DFT results

L12 LiAl₃ by PET-OMAD-S (machine-learned potential) => formation energy -0.1 eV per atom
W₂Al₃ (I4/mmm, No. 139) by r2SCAN => mean atomic volume 15 Å³/atom